Computed values

crystal; symmetry; theory; calculated band gap [eV]
Ni2SnO4; Fd-3m; r2SCAN+U; 1.3
monoclinic Cd2Hg4Hf6Sc15B36; C2/m; r2SCANh; 0.0
MnZn5Sn5SiSb3As9; P1; HSE06; 0.7
monoclinic Al2MgSiN4; P2_1; HSE06; 5.5